{"formula": "B1 lead monosulfide", "case": "neutral S_Pb, 32-atom simulation cell, S-rich chemical potentials", "xc": "GGA-PBE", "remark": "doubtful: it includes the strain energy of another functional's geometry", "E_f [eV]": 1.82}
{"formula": "Al4AsSb3", "sg": "I-42m", "case": "neutral V_Sb (site 2 of 2), 32-atom simulation cell, with respect to the elemental phases", "xc": "GGA-PBEsol", "E_f [eV]": 3.36}
{"formula": "HfTiZr2O8", "sg": "C222", "case": "neutral O vacancy (next to 1 Ti and 2 Zr), 36-atom cell, from the pure elements", "xc": "r2SCAN meta-GGA", "E_f [eV]": 6.21}
{"formula": "WMoS4", "sg": "P-6m2", "case": "neutral W interstitial, 24-atom cell, from the pure elements", "xc": "GGA-PBE", "remark": "doubtful: it includes the strain energy of another functional's geometry", "E_f [eV]": 3.08}
{"formula": "Mo4SSe7", "sg": "Cm", "case": "neutral V_Mo (site 4 of 4), 24-atom simulation cell, with respect to the elemental phases", "xc": "rVV10", "remark": "doubtful: it includes the strain energy of another functional's geometry", "E_f [eV]": 4.33}
{"formula": "6H-SiC", "sg": "P63mc", "case": "neutral Si-on-C antisite (site 1 of 3), 48-atom cell, C-rich", "xc": "PET-OMAD-S (machine-learned potential)", "E_f [eV]": 4.86}
{"formula": "Mg6S3SeTe2", "sg": "Pmm2", "case": "neutral V_Mg (site 5 of 6), 24-atom simulation cell, with respect to the elemental phases", "xc": "PBEsol+D3(BJ)", "remark": "doubtful: it includes the strain energy of another functional's geometry", "E_f [eV]": 5.57}
{"formula": "LaPd2Ga3", "sg": "P6/mmm", "case": "neutral V_La, 36-atom simulation cell, with respect to the elemental phases", "xc": "r2SCAN meta-GGA", "remark": "doubtful: it includes the strain energy of another functional's geometry", "E_f [eV]": 4.28}
{"formula": "GaAl2InO6", "sg": "R3", "case": "neutral Ga-on-In antisite, 40-atom cell, from the pure elements", "xc": "r2SCAN+D4", "remark": "doubtful: it includes the strain energy of another functional's geometry", "E_f [eV]": -0.66}
{"formula": "TiTaNbO6", "sg": "C2/m", "case": "neutral Ta-on-Ti antisite, 36-atom cell, from the pure elements", "xc": "r2SCAN meta-GGA", "remark": "doubtful: it includes the strain energy of another functional's geometry", "E_f [eV]": 1.37}
{"formula": "ZrSiO", "sg": "P4/nmm", "case": "neutral Zr vacancy, 24-atom cell, from the pure elements", "xc": "r2SCAN meta-GGA", "E_f [eV]": 3.15}
{"formula": "hafnium titanate (HfTiO4)", "sg": "P2_1", "case": "neutral V_O (site 4 of 4), 24-atom simulation cell, with respect to the elemental phases", "xc": "GGA-PBEsol", "E_f [eV]": 5.60}
{"formula": "barium zirconium oxide (BaZrO3)", "sg": "I4/mcm", "case": "neutral V_Zr, 30-atom simulation cell, with respect to the elemental phases", "xc": "GGA-PBE", "remark": "doubtful", "E_f [eV]": 16.46}
{"formula": "CoCuAl2", "sg": "P4/mmm", "case": "neutral Al_Cu, 32-atom simulation cell, with respect to the elemental phases", "xc": "SevenNet-l3i5 (machine-learned potential)", "remark": "doubtful: it relaxed to a cell whose proportions differ from the given one's by over 8%", "E_f [eV]": 0.53}
{"formula": "GaAlO3", "sg": "R-3", "case": "neutral Al_i, 40-atom simulation cell, with respect to the elemental phases", "xc": "GGA-PBE", "remark": "doubtful: it includes the strain energy of another functional's geometry", "E_f [eV]": 6.37}
{"formula": "MgCdZnO3", "sg": "P2_1", "case": "neutral V_Mg, 24-atom simulation cell, with respect to the elemental phases", "xc": "GGA-PBEsol", "E_f [eV]": 8.28}
{"formula": "K2Hg2BiSb", "sg": "P-6m2", "case": "neutral V_Bi, 24-atom simulation cell, with respect to the elemental phases", "xc": "GGA-PBEsol", "E_f [eV]": 1.03}
{"formula": "MgZn3S3Te", "sg": "P3m1", "case": "neutral V_Te, 32-atom simulation cell, with respect to the elemental phases", "xc": "r2SCAN meta-GGA", "remark": "doubtful: it includes the strain energy of another functional's geometry", "E_f [eV]": 2.40}
{"formula": "hexagonal niobium diboride", "case": "neutral B_i, 24-atom simulation cell, Nb-rich chemical potentials", "xc": "SCAN", "remark": "doubtful: it includes the strain energy of another functional's geometry", "E_f [eV]": 7.19}
{"formula": "HgZnSSe", "sg": "R3m", "case": "neutral V_Hg (site 2 of 4), 48-atom simulation cell, with respect to the elemental phases", "xc": "r2SCAN meta-GGA", "remark": "doubtful: it includes the strain energy of another functional's geometry", "E_f [eV]": 1.34}
{"formula": "NaLiTa2O6", "sg": "R3", "case": "neutral V_Li, 40-atom simulation cell, with respect to the elemental phases", "xc": "PET-OMat-S (machine-learned potential)", "E_f [eV]": 3.70}
{"formula": "La8Te", "sg": "P-62m", "case": "neutral V_La (13-fold site), 27-atom simulation cell, Te-rich chemical potentials", "xc": "GGA-PBEsol", "E_f [eV]": 1.16}
{"formula": "Li3Al2GaO6", "sg": "C2/m", "case": "neutral Ga-on-Al antisite, 48-atom cell, from the pure elements", "xc": "optB86b-vdW", "remark": "doubtful: it includes the strain energy of another functional's geometry", "E_f [eV]": 3.27}
{"formula": "NiCuAl", "sg": "P3m1", "case": "neutral Al_Ni, 27-atom simulation cell, with respect to the elemental phases", "xc": "optB88-vdW", "remark": "doubtful: it includes the strain energy of another functional's geometry", "E_f [eV]": -0.29}
{"formula": "Sb2OTe2", "sg": "C2/m", "case": "neutral V_O, 30-atom simulation cell, with respect to the elemental phases", "xc": "r2SCAN meta-GGA", "remark": "doubtful: it includes the strain energy of another functional's geometry", "E_f [eV]": 3.44}
{"formula": "Hf2Ta3C5", "sg": "C2/m", "case": "neutral Hf vacancy, 30-atom cell, from the pure elements", "xc": "PET-OMat-S (machine-learned potential)", "E_f [eV]": 5.66}
{"formula": "HfZr2TiN4", "sg": "R3m", "case": "neutral B interstitial, 32-atom cell, from the pure elements", "xc": "r2SCAN meta-GGA", "E_f [eV]": 4.85}
{"formula": "GeSiCSn", "sg": "R3m", "case": "neutral V_Si, 28-atom simulation cell, with respect to the elemental phases", "xc": "DFT-LDA", "remark": "doubtful: it includes the strain energy of another functional's geometry", "E_f [eV]": 2.95}
{"formula": "Cd2SnGeO6", "sg": "R3", "case": "neutral V_Ge, 40-atom simulation cell, with respect to the elemental phases", "xc": "r2SCAN meta-GGA", "E_f [eV]": 12.12}
{"formula": "Cu", "sg": "Fm-3m", "case": "neutral Cu vacancy, 27-atom cell, from the pure elements", "xc": "PBE+D3(BJ)", "remark": "doubtful: it includes the strain energy of another functional's geometry", "E_f [eV]": 1.33, "lab value": "Cu (fcc, Fm-3m): vacancy formation energy 1.24 eV (monovacancy, positron annihilation)"}
{"formula": "xenotime-type lutetium orthoarsenate", "case": "neutral V_As, 48-atom simulation cell, with respect to the elemental phases", "xc": "PET-OMat-S (machine-learned potential)", "E_f [eV]": 8.48}
{"formula": "Hf3Si3N8", "sg": "R3", "case": "neutral V_Si, 28-atom simulation cell, with respect to the elemental phases", "xc": "WC", "remark": "doubtful: it includes the strain energy of another functional's geometry", "E_f [eV]": 7.70}